Calculated properties

PET-OMat-S (machine-learned potential) gives Cd2 S3 Sn4 Te3 (Amm2) (remark: doubtful: the cell and its end members may not have kept one structure) a Sn₂CdS₃–Sn₂CdTe₃ mixing energy (I4/mmm endmembers as reference) of 56.84 meV per atom.